Simulation summary

mBEEF run on Ba₅Mg (space group No. 12), (110) surface, 8.3 Å film (remark: doubtful: it includes the strain energy of another functional's geometry) finished: surface energy per unit area = 0.4 J m-2
HSE06 run on CsYMnBr₆ (space group No. 149), (112̄0) surface, 3.5 Å film finished: surface energy per unit area = 0.1 J m-2
rMS-RPBEl run on MgLa₂Co₂ (space group No. 71), (010) surface, 11.4 Å film (remark: doubtful: it includes the strain energy of another functional's geometry) finished: surface energy per unit area = 0.9 J m-2
rev-vdW-DF2 run on Al₂GaP₂As (space group No. 44), (010) surface, 3.9 Å film (remark: doubtful: it includes the strain energy of another functional's geometry) finished: surface energy per unit area = 0.8 J m-2
PBEsol run on VRh (space group No. 65), (100) surface, 11.5 Å film finished: surface energy per unit area = 3.2 J m-2
r2SCAN run on Mg₂Rh₂Al (space group No. 127), (100) surface, 6.3 Å film finished: surface energy per unit area = 1.9 J m-2
MACE-MPA-0 (machine-learned potential) run on ordered Ga₀.₅Al₀.₅N (space group No. 29), (100) surface, 13.6 Å film finished: surface energy per unit area = 1.8 J m-2
r²SCAN+D3(BJ)-ATM+SOC run on FrNa₂Bi (space group No. 59), (010) surface, 7.6 Å film finished: surface energy per unit area = 0.3 J m-2
r2SCAN run on W₂Mo (space group No. 139), (100) surface, 11.0 Å film finished: surface energy per unit area = 4.1 J m-2
r2SCAN run on In₂VO₅ (space group No. 63), (001) surface, 15.4 Å film finished: surface energy per unit area = 0.8 J m-2
r2SCAN run on RbTlZn2Sb2 (space group P-3m1), (11-20) surface, 9.0 Å film finished: surface energy per unit area = 0.4 J m-2
vdW-DF3-opt1 run on Y₃PtAu₂In₃ (space group No. 189), (101̄0) surface, 19.9 Å film (remark: doubtful: it includes the strain energy of another functional's geometry) finished: surface energy per unit area = 1.5 J m-2
HISS run on Nb3SiN (space group Cmcm), (110) surface, 12.5 Å film (remark: doubtful: it includes the strain energy of another functional's geometry) finished: surface energy per unit area = 2.6 J m-2
r²SCAN+rVV10 run on titanium (space group No. 191), (101̄1) surface, 6.8 Å film finished: surface energy per unit area = 2.4 J m-2 [experiment: Ti (phase not stated): mean surface energy 1.7 J/m² (high temperature, printed temperature unit doubtful)]
rev-vdW-DF2 run on SrRhGa₃ (space group No. 107), (100) surface, 10.8 Å film (remark: doubtful: it includes the strain energy of another functional's geometry) finished: surface energy per unit area = 1.0 J m-2
LDA run on RbCl2F (space group Cm), (010) surface, 4.6 Å film (remark: doubtful: it includes the strain energy of another functional's geometry) finished: surface energy per unit area = 0.2 J m-2
LDA run on Na2ZnSiSe4 (space group I-4), (100) surface, 6.7 Å film (remark: doubtful: it includes the strain energy of another functional's geometry) finished: surface energy per unit area = 0.4 J m-2
PET-MAD-S 1.6 (machine-learned potential) run on Zr₅Se₄ (space group No. 87), (001) surface, 5.4 Å film finished: surface energy per unit area = 1.3 J m-2
TM run on NbW₂Si₆ (space group No. 139), (110) surface, 9.1 Å film (remark: doubtful: it includes the strain energy of another functional's geometry) finished: surface energy per unit area = 2.7 J m-2
HSE06 run on TaAlB (space group Cmcm), (001) surface, 7.7 Å film (remark: doubtful: it includes the strain energy of another functional's geometry) finished: surface energy per unit area = 2.6 J m-2
PBEsol run on Sr₂SbBr (space group No. 141), (101) surface, 5.8 Å film finished: surface energy per unit area = 0.4 J m-2
PBEsol run on platinum dibismuthide (space group No. 58), (110) surface, 8.6 Å film finished: surface energy per unit area = 0.8 J m-2
PBEsol run on SrMgAu₅ (space group No. 119), (100) surface, 3.6 Å film finished: surface energy per unit area = 1.1 J m-2
r²SCAN+D3(BJ)-ATM run on CaAu₂In₂ (space group No. 139), (100) surface, 4.3 Å film finished: surface energy per unit area = 0.9 J m-2